Simulation summary

DFT (r2SCAN) predicts that CaCo2Zn3 in P6/mmm has a magnetization M of 0.0 μB/atom.
DFT (r2SCAN) gives Ti2MoN4 in Cmcm a formation energy of -1.3 eV/atom.
DFT (r2SCAN) gives a (010) slab of TlCu3Ti2Te5 in Cmcm a work function Φ of 4.2 eV.
r2SCAN+rVV10 predicts that NaFeSe2 in C2/c has a formation energy of -0.7 eV/atom.